DFT results

formula  space group  system  method  remark  result
Si(100)-(2×1), with one OH and one H on each dimer, and every OH on the same side of the row  -  band of the umbrella of CH3 bonded to Si (3 modes per cell) at the reacting site after the step O-H* + SiMe3(NMe2) → O-SiMe3* + HNMe2, 1.2 nm² cell  PBEsol  the product may have lower forms  intensity-weighted mean harmonic frequency 1208 cm^-1
alpha-quartz SiO2  P3221  C atom occupying a Si lattice site paired with an O monovacancy (C(Si)–V(O)), charge +2, C1 symmetry, local vibrational mode: the highest of 2 found about its light atoms, mainly a stretch of O-C  PBEsol at r2SCAN's lattice  its lab check passed, but had no case like this; further local modes may be missing  mode frequency (harmonic) 1523 cm^-1
monoclinic HfO2  P21/c  C on O's site next to Si on Hf's site, charge +4, at a 3-fold site of O, C1 symmetry, local vibrational mode: the 2nd highest of 3, mainly a stretch of O-C  RPBE at r2SCAN's lattice  its lab check passed, but had no case like this  mode frequency (harmonic) 1324 cm^-1
β-Si3N4(0001) with 6.0 NH2 and 6.0 NH per nm²  -  band of the wag of NH2 bonded to two Si (one mode per cell) at the reacting site after the step N-MoF5* + N2H4 → N-MoF4(NHNH2)* + HF (earlier: MoF6 binds at N-H and loses F as HF; one surface proton had also moved), 1.5 nm² cell  r2SCAN+rVV10  such values missed their lab check in r2SCAN+rVV10; the product may have lower forms  harmonic normal-mode frequency 1215 cm^-1; ν̃_harm with H replaced by ²H 950 cm^-1
hydroxylated α-Al2O3(0001) (15.3 bridging OH/nm²)  -  band of the rock of CH3 bonded to Si (mixed with the bend of OH bonded to two Al; the highest in wavenumber of 3 such; 4 modes per cell) at the reacting site after the step O-H* + SiMe3(NMe2) → O-SiMe3* + HNMe2, 1.4 nm² cell  r2SCAN+rVV10  such values missed their lab check in r2SCAN+rVV10; the product may have lower forms  intensity-weighted mean harmonic frequency 838 cm^-1; ν̃_harm with H replaced by ²H 715 cm^-1
wurtzite GaN  P63mc  Be on Ga's site next to interstitial H, charge 0, C3v symmetry, local vibrational mode: the 2nd highest of 5, shared by the defect's H and Be, 2-fold degenerate  RPBE at r2SCAN's lattice  -  mode frequency (harmonic) 836 cm^-1
OH-terminated 4H-SiC(0001) (one OH per surface Si atom)  -  band of the bend of OH bonded to Si (3 modes per cell) at the reacting site before the step O-H* + SiMe3(NMe2) → O-SiMe3* + HNMe2, 1.0 nm² cell  rev-vdW-DF2  an idealized termination  intensity-weighted mean harmonic frequency 1009 cm^-1